Simulation summary

Zn2PbSiSbP3 (P1)
functional: SCAN0
calculated smallest direct gap: 1.578 eV